We ran r²SCAN on Cl solute at the Σ11 (113)/[1-10] symmetrical tilt grain boundary of bcc Mo (solute at the most compressed Mo site of the GB, 1 atom per 0.99 nm²) (remark: this method missed its lab check; the solute relaxes over 1 Å off that site) and found that its segregation energy from a substitutional site in bulk Mo (negative if bound) is -2.14 eV.